PET-OMAD-S (machine-learned potential) run on Al2Y6N [Fm-3m] finished: average volume per atom = 23.9 Å³ per atom
GGA-PBEsol run on V2NbSi [Ama2] finished: average DOS within approximately ±0.2 eV of the Fermi level = 1.359 states/eV per atom, G_VRH = 67.92 GPa, Hill Young's modulus EH = 183.1 GPa, Poisson's ratio (Voigt–Reuss–Hill average) = 0.348, longitudinal sound velocity vl (polycrystalline) = 6.595 km/s, transverse elastic wave velocity in the polycrystal = 3.188 km/s